Calculations on cleavage through a sheet of Rh on Ir sites in the (111) plane of Ir (Fm-3m) (3.91 Rh per nm² or 1 per 4 primitive cells of the plane, neutral cell, cut between atomic planes 2.22 Å apart) with PBEsol on rescaled r2SCAN geometries (remark: the same calculation in r2SCAN missed its lab check) yield a change in relaxed ideal work of fracture per Rh atom (energy at the new surface minus that in the bulk, negative if embrittling) of -0.02 eV and a change in relaxed work of separation ΔW_sep/W_sep,0 relative to the pure crystal of -0.2 %.